At the r2SCAN level, Sr₂Ag₂ZrSe₄S [Cm] shows an E_form of -1.46 eV/atom.